compound  system  method  ground-state 2S + 1 value
gaseous AlMe(OH)⁻  anion of: hydroxo(methyl)aluminium  ωB97M-V//ωB97X-D3(BJ)  1